Calculated properties

Q: What does HSE06 ΔSCF on r²SCAN+rVV10 geometries give for an N atom (bonded to 2 C and In; accepting an H bond from O; one of 3 alike) of intact adsorbed In(NMe2)3 on hydroxyl-terminated α-Al2O3(0001) at a bridging OH coverage of 15.3 nm⁻² (coverage 0.73 per nm²) (remark: its lab check passed, but had no case like this)?
A: The core-level N 1s binding energy (from the vacuum level of the adsorbate-free surface, calibrated to one measured line) is 402.34 eV.

Task: estimate the PBEsol ΔSCF on r²SCAN+rVV10 geometries result for an N atom (in C6H18N3Ti; bonded to 2 C and Ti; one of 2 alike) of the adsorbed product of the step Ti(NMe2)4 → Ti(NMe2)3* + NMe2* on O-covered W(110) (0.50 ML, threefold sites, 2×1) (coverage 0.88 per nm²) (remark: its lab check passed, but had no case like this; the product may have lower forms).
Answer: core-level N 1s binding energy (from the Fermi level, calibrated to one measured line) 398.02 eV

Q: What does PBEsol ΔSCF on r²SCAN+rVV10 geometries give for a surface N atom (bonded to H, N and Si; 2.6 Å below the adsorbate-free surface's top heavy atom) beside adsorbed atomic O on amorphous Si3N4 with surface densities of 4.3 F per nm² and 4.3 NH per nm² (coverage 0.86 per nm²) (remark: its lab check passed, but had no case like this; one small patch, and a learned potential made the glass; the surface is metastable, as it has a lower form; a bond of the surface opens)?
A: The core-level N 1s binding energy (from the vacuum level of the adsorbate-free surface, calibrated to one measured line) is 404.35 eV and the core-level N 1s binding-energy shift (relative to the substrate's own line) is 1.41 eV.

Q: What does HSE06 ΔSCF on r²SCAN+rVV10 geometries give for an N atom (in a molecule with no bond to the surface; bonded to 2 C and Mo; accepting an H bond from O; one of 2 alike) of intact adsorbed Mo(NtBu)2(NMe2)2 on (101) surface of α-cristobalite SiO2 with a single-silanol density of 4.9 nm⁻² (coverage 0.61 per nm²) (remark: its lab check passed, but had no case like this)?
A: The core-level N 1s binding energy (from the vacuum level of the adsorbate-free surface, calibrated to one measured line) is 403.98 eV.

Task: estimate the HSE06 ΔSCF on r²SCAN+rVV10 geometries result for an N atom (bonded to 3 H, and to Ga of the surface) of intact adsorbed NH3 on GaAs(110) (clean surface) (coverage 0.74 per nm²) (remark: its lab check passed, but had no case like this).
Answer: core-level N 1s binding energy (from the vacuum level of the adsorbate-free surface, calibrated to one measured line) 405.40 eV

Task: estimate the HSE06 ΔSCF on r²SCAN+rVV10 geometries result for an N atom (in C12H30N4W; bonded to C and W) of reacted W(NtBu)2(NMe2)2 (turned into C12H31N4OW (with OH from the slab, on Hf and O)) on hydroxylated monoclinic HfO2(-111), with 2.3 terminal OH and 2.3 bridging OH per nm² (coverage 0.57 per nm²) (remark: its lab check passed, but had no case like this; other products may be lower).
Answer: core-level N 1s binding energy (from the vacuum level of the adsorbate-free surface, calibrated to one measured line) 402.59 eV

Q: What does PBEsol ΔSCF on r²SCAN+rVV10 geometries give for an N atom (bonded to 2 C and Hf) of intact adsorbed Hf(NEt2)4 on clean Ru(0001) (coverage 0.63 per nm²) (remark: its lab check passed, but had no case like this; the hole is probably overscreened in this small cell; a charge-transfer final state, so the main line may lie higher)?
A: The core-level N 1s binding energy (from the Fermi level, calibrated to one measured line) is 397.93 eV.

Task: estimate the HSE06 ΔSCF on r²SCAN+rVV10 geometries result for an N atom (in C2H8NSi; bonded to 2 C and Si, and to Al of the surface) of reacted SiH3(NMe2) (split into C2H8NSi (on Al and N) and H (on Al)) on bare AlN(10-10) (coverage 1.08 per nm²) (remark: its lab check passed, but had no case like this; other products may be lower).
Answer: core-level N 1s binding energy (from the vacuum level of the adsorbate-free surface, calibrated to one measured line) 404.88 eV and core-level N 1s binding-energy shift (relative to the substrate's own line) 3.76 eV